Simulation summary

Cu (Fm-3m), Cl-S pair (Cl on Cu's site and S on Cu's site), 108-site supercell, 3.03 Å apart, on lattice sites 2.53 Å apart, sharing no host neighbours; r²SCAN; change in the relaxation volume on pairing 0.5 Å³; largest displacement of a host atom 0.11 Å; Bader charge of Cl -0.61 e; shortest Cl-Cu distance 2.43 Å; displacement of Cl off the lattice site 0.21 Å; Bader charge of S -0.75 e